Simulation summary

intermetallic Ba₂MgAu [P4/mmm]
functional: DFT-r2SCAN
Re ε_r at 633 nm wavelength: 0.61
ε″(633 nm): 10

intermetallic LaAu₁₁Zn [C2/m]
functional: DFT-r2SCAN
Re ε_r at 633 nm wavelength: -11
ε″(633 nm): 15

CCaNNi [P4/nmm]
functional: DFT-r2SCAN
Re ε_r at 633 nm wavelength: 4.2
ε″(633 nm): 5.3

gold tin iridium selenide AuSnIrSe₃ [Cmcm]
functional: DFT-r2SCAN
Re ε_r at 633 nm wavelength: 9.6
ε″(633 nm): 17